ZrTa3C4 (space group I4/mmm), neutral C vacancy (next to 4 Ta and 2 Zr), 32-atom cell, from the pure elements by HSE06 (remark: doubtful: it includes the strain energy of another functional's geometry) → formation enthalpy 0.84 eV
HfPd$_{3}$ (space group Pm$\bar{3}$m), neutral Pd vacancy (VPd), hafnium-rich, 32 atoms/cell by r²SCAN+SOC → formation enthalpy 1.27 eV
CdSnBi2 (space group I-42d), neutral Sn-on-Cd antisite, 32-atom cell, from the pure elements by PET-MAD-S 1.6 (machine-learned potential) → formation enthalpy 0.29 eV
Ga$_{2}$AlB$_{5}$N$_{8}$ (space group Pm), neutral N vacancy (VN) (site 5 of 8), 32-atom cell, chemical potentials of the pure elements by r²SCAN+D3(BJ)-ATM (remark: doubtful: it includes the strain energy of another functional's geometry) → formation enthalpy 6.61 eV
Ta$_{4}$CuTe$_{4}$Se$_{4}$ (space group I$\bar{4}$m2), neutral B interstitial defect (B$_{i}$), 26-atom cell, chemical potentials of the pure elements by GGA-PBEsol → formation enthalpy 1.37 eV
IrRh (space group R$\bar{3}$m), neutral Rh vacancy (VRh), rhodium-rich, 32 atoms/cell by PET-MAD-S 1.6 (machine-learned potential) → formation enthalpy 1.80 eV
SrPt$_{3}$ (space group R$\bar{3}$m), neutral O interstitial defect (O$_{i}$), strontium-rich, 36 atoms/cell by GGA-PBEsol → formation enthalpy -0.53 eV
Nb$_{2}$Mn$_{3}$Rh (space group P6$_{3}$/mmc), neutral Nb-on-Rh antisite (NbRh), 36-atom cell, chemical potentials of the pure elements by r²SCAN+rVV10 → formation enthalpy 1.72 eV